Computed values

## monoclinic AlPSe3 (C2/m)
rVV10 results
average distance from the P site to its 3 nearest neighbors: 2.374 Å

## tetragonal cadmium copper oxide (CdCuO2) (I-42d)
MACE-MPA-0 (machine-learned potential) results
formation energy: -0.80 eV per atom

## hexagonal YZn2Al3 intermetallic (P6/mmm)
DFT-LDA results
volume per atom: 17.1 Å³/atom

## tetragonal K2SeCl4 (I4/mmm)
vdW-DF2 results
remark: without LO-TO splitting
top zone-centre optical mode: 232 cm^-1

## orthorhombic ordered NbAs0.25P0.75 (Pmm2), -4.5% isotropic strain within the (001) plane
r2SCAN meta-GGA results
remark: without LO-TO splitting
top zone-centre optical mode: 406 cm^-1

## trigonal lithium barium zinc fluoride (LiBaZnF6) (P312)
r2SCAN meta-GGA results
lowest optical-branch frequency at the BZ center (negative for an imaginary mode): 50.53 cm^-1

## hexagonal strontium iron gold phosphide (Sr2FeAuP2) (P-6m2)
HISS results
remark: not the ground state
maximum local spin moment: 3.247 μB

## CaRuGa2 (P4/mmm)
DFT (PBEsol) results
remark: without LO-TO splitting
top zone-centre optical mode: 227 cm^-1

## monoclinic calcium copper bismuth telluride (CaCuBiTe3) (P2_1/m)
DFT (PBEsol) results
remark: doubtful
directionally averaged hole effective mass (harmonic mean): 0.632 m_e

## cubic TiSiO4 (F-43m)
r2SCAN meta-GGA results
remark: without LO-TO splitting
top zone-centre optical mode: 1095 cm^-1

## α-Ti (P6_3/mmc)
GFN1-xTB (tight binding) results
lowest optical-branch frequency at the BZ center (negative for an imaginary mode): 152.2 cm^-1

## tetragonal MnFe2Al3 intermetallic (P4/mmm)
DFT (PBEsol) results
a: 2.850 Å
unit-cell parameter c: 8.749 Å
ρ: 5.786 g/cc
mean nearest-neighbour (NN) spacing: 2.462 Å
average distance d_avg from Al to the 8 nearest atoms: 2.488 Å

## orthorhombic NiAgIn intermetallic (Imma)
DFT (PBEsol) results
D(E) averaged from about 0.2 eV below to about 0.2 eV above EF: 0.458 states/eV per atom
polycrystalline shear modulus in the Voigt-Reuss-Hill approximation: 43.79 GPa
VRH Young's modulus: 115.0 GPa
Drude plasma energy ħω_p averaged over directions: 3.378 eV
direction-averaged ρλ: 20.91 10⁻¹⁶ Ω m²
polycrystalline Poisson's ratio ν (Hill average): 0.314

## InAlPSb (P2221), on the lattice of InAlAsSb
r2SCAN meta-GGA results
remark: without LO-TO splitting
top zone-centre optical mode: 343 cm^-1

## WMn2Ga (P4/mmm)
r2SCAN meta-GGA results
remark: doubtful
highest Γ-point phonon frequency of the simulation cell: 245.1 cm^-1

## cubic Co2LiSn intermetallic (Fm-3m), lattice fixed to that of Co2FeSn
DFT (PBEsol) results
D(E) averaged from about 0.2 eV below to about 0.2 eV above EF: 0.846 states/eV per atom
mean Fermi velocity ⟨vF⟩: 2.919 10⁵ m/s
maximum local spin moment: 0.000 μB